single Sr atom on a freestanding h-BN monolayer with a tetravacancy made by removing one boron atom and its three nearest neighbours (adsorption minimum, periodically repeated 68-atom sheet) was studied in HSE06+rVV10 on r2SCAN+rVV10 geometries, where its highest filled level relative to the vacuum (on the atom's side) equals -2.79 eV and its lowest empty level relative to the vacuum (on the atom's side) equals -2.01 eV.
one Pd atom on a free-standing pristine HfSe<sub>2</sub> monolayer with the octahedral 1T structure (adsorption minimum, periodically repeated 48-atom sheet) was studied in HSE06+rVV10 on r2SCAN+rVV10 geometries, where its highest filled level relative to the vacuum (on the atom's side) equals -5.92 eV and its lowest empty level relative to the vacuum (on the atom's side) equals -4.76 eV.
Within r2SCAN+rVV10, one Li atom on free-standing monolayer 1H-WSe2 with a vacancy of one W and three of its Se neighbours (cut from the upper face) (where it lands from above, in a periodic sheet of 77 atoms) is found to have a highest filled level relative to the vacuum (on the atom's side) of -4.89 eV and a lowest empty level relative to the vacuum (on the atom's side) of -4.54 eV.
Within HSE06+rVV10 on r2SCAN+rVV10 geometries, one Hf atom on free-standing monolayer 1H-WS2 with one S vacancy in the upper face (where it lands from above, in a periodic sheet of 80 atoms) is found to have a highest filled level relative to the vacuum (on the atom's side) of -5.56 eV and a lowest empty level relative to the vacuum (on the atom's side) of -3.48 eV.
one Na atom on free-standing monolayer 1T-PtSe2 with one Se vacancy in the upper face (where it lands from above, in a periodic sheet of 47 atoms) was studied in HSE06+rVV10 on r2SCAN+rVV10 geometries, where its highest filled level relative to the vacuum (on the atom's side) equals -5.00 eV and its lowest empty level relative to the vacuum (on the atom's side) equals -4.22 eV.
Within r2SCAN+rVV10, one Ag atom on free-standing monolayer 1H-MoS2 with Nb in place of one Mo (where it lands, in a periodic sheet of 81 atoms) is found to have a highest filled level relative to the vacuum (on the atom's side) of -5.69 eV and a lowest empty level relative to the vacuum (on the atom's side) of -4.07 eV.
Within HSE06+rVV10 on r2SCAN+rVV10 geometries, single Ir atom on S-deficient freestanding monolayer 1H-WS<sub>2</sub>, one S atom removed from the top surface (adatom arriving from the upper side, at its relaxed position, 80-atom periodic layer) is found to have a highest filled level relative to the vacuum (on the atom's side) of -5.91 eV and a lowest empty level relative to the vacuum (on the atom's side) of -4.52 eV.
one Cu atom on free-standing monolayer 1T-ZrS2 with one S vacancy in the upper face (where it lands from above, in a periodic sheet of 47 atoms) was studied in HSE06+rVV10 on r2SCAN+rVV10 geometries (remark: the spin state depends on the k-mesh), where its highest filled level relative to the vacuum (on the atom's side) equals -5.23 eV and its lowest empty level relative to the vacuum (on the atom's side) equals -4.94 eV.
Within r2SCAN+rVV10, isolated gold atom on a free-standing hexagonal BN monolayer with a single nitrogen vacancy (adatom arriving from the upper side, at its relaxed position, 71-atom periodic layer) is found to have a highest filled level relative to the vacuum (on the atom's side) of -4.68 eV and a lowest empty level relative to the vacuum (on the atom's side) of -2.06 eV.
one Mn atom on free-standing monolayer 1T-HfSe2 with one Se vacancy in the upper face (where it lands from above, in a periodic sheet of 47 atoms) was studied in HSE06+rVV10 on r2SCAN+rVV10 geometries (remark: the spin state depends on the k-mesh), where its highest filled level relative to the vacuum (on the atom's side) equals -4.87 eV and its lowest empty level relative to the vacuum (on the atom's side) equals -4.56 eV.
Within r2SCAN+rVV10, one Li atom on suspended single-layer h-BN with a 21.8° tilt GB made of 5-7 rings, B-B bonded (adatom arriving from the upper side, at its relaxed position, 96-atom periodic layer) (remark: the cell has a second, opposite boundary) is found to have a highest filled level relative to the vacuum (on the atom's side) of -2.78 eV and a lowest empty level relative to the vacuum (on the atom's side) of -1.63 eV.
Within HSE06+rVV10 on r2SCAN+rVV10 geometries, one tin atom on an unsupported 1H-MoSe<sub>2</sub> monolayer with a pair of selenium vacancies stacked directly above one another in the two faces (adsorption minimum, periodically repeated 79-atom sheet) is found to have a highest filled level relative to the vacuum (on the atom's side) of -5.37 eV and a lowest empty level relative to the vacuum (on the atom's side) of -4.37 eV.
Within HSE06+rVV10 on r2SCAN+rVV10 geometries, one Re atom on free-standing monolayer 1H-MoSe2 with one Mo vacancy (where it lands, in a periodic sheet of 80 atoms) is found to have a highest filled level relative to the vacuum (on the atom's side) of -4.40 eV and a lowest empty level relative to the vacuum (on the atom's side) of -3.89 eV.
one Ag atom on free-standing monolayer 1H-WSe2 with two neighbouring empty Se columns (where it lands, in a periodic sheet of 77 atoms) was studied in HSE06+rVV10 on r2SCAN+rVV10 geometries, where its highest filled level relative to the vacuum (on the atom's side) equals -5.16 eV and its lowest empty level relative to the vacuum (on the atom's side) equals -4.32 eV.
Within HSE06+rVV10 on r2SCAN+rVV10 geometries, one K atom on free-standing monolayer h-BN with a six-atom hole (one ring) (where it lands, in a periodic sheet of 66 atoms) is found to have a highest filled level relative to the vacuum (on the atom's side) of -4.43 eV and a lowest empty level relative to the vacuum (on the atom's side) of -2.43 eV.
Within r2SCAN+rVV10, Al single atom on defective free-standing 1H-MoSe<sub>2</sub> monolayer with one missing Mo atom (adsorption minimum, periodically repeated 80-atom sheet) is found to have a highest filled level relative to the vacuum (on the atom's side) of -5.48 eV and a lowest empty level relative to the vacuum (on the atom's side) of -4.86 eV.
Within r2SCAN+rVV10, free-standing monolayer 1H-MoS2 with two S vacancies, one in each face and as close as they can be (laterally periodic 79-atom layer) is found to have a highest filled level relative to the vacuum of -6.07 eV and a lowest empty level relative to the vacuum of -4.88 eV.
Within r2SCAN+rVV10, single Au atom on freestanding 1H-MoS<sub>2</sub> monolayer with two adjacent S column vacancies (four S atoms missing) (adsorption minimum, periodically repeated 77-atom sheet) is found to have a highest filled level relative to the vacuum (on the atom's side) of -5.51 eV and a lowest empty level relative to the vacuum (on the atom's side) of -4.99 eV.
Within r2SCAN+rVV10, one Li atom on a free-standing octahedral (1T) PtS<sub>2</sub> monolayer missing one S atom from the upper face and a nearest S atom from the lower face (adsorption minimum, periodically repeated 46-atom sheet) is found to have a highest filled level relative to the vacuum (on the atom's side) of -5.19 eV and a lowest empty level relative to the vacuum (on the atom's side) of -4.62 eV.
Within r2SCAN+rVV10, a single Cu atom on unsupported pristine trigonal-prismatic (1H) monolayer WSe<sub>2</sub> at 6% equibiaxial tensile strain (adsorption minimum, periodically repeated 81-atom sheet) (remark: the spin state depends on the k-mesh) is found to have a highest filled level relative to the vacuum (on the atom's side) of -4.49 eV and a lowest empty level relative to the vacuum (on the atom's side) of -4.39 eV.
Within r2SCAN+rVV10, single Cu adatom on a free-standing pristine GaSe monolayer (adsorption minimum, periodically repeated 64-atom sheet) is found to have a highest filled level relative to the vacuum (on the atom's side) of -4.15 eV and a lowest empty level relative to the vacuum (on the atom's side) of -3.81 eV.
one Pd adatom on free-standing monolayer 1T-PtSe<sub>2</sub> with one Pt vacancy (adatom arriving from the upper side, at its relaxed position, 47-atom periodic layer) was studied in r2SCAN+rVV10, where its highest filled level relative to the vacuum (on the atom's side) equals -5.21 eV and its lowest empty level relative to the vacuum (on the atom's side) equals -4.54 eV.
single Na atom on freestanding 1H-WS<sub>2</sub> monolayer with two adjacent S column vacancies (four S atoms missing) (adsorption minimum, periodically repeated 77-atom sheet) was studied in r2SCAN+rVV10, where its highest filled level relative to the vacuum (on the atom's side) equals -4.82 eV and its lowest empty level relative to the vacuum (on the atom's side) equals -4.35 eV.
Within r2SCAN+rVV10, one Ir atom on a free-standing octahedral (1T) PtS<sub>2</sub> monolayer missing one S atom from the upper face and a nearest S atom from the lower face (adsorption minimum, periodically repeated 46-atom sheet) is found to have a highest filled level relative to the vacuum (on the atom's side) of -5.90 eV and a lowest empty level relative to the vacuum (on the atom's side) of -5.11 eV.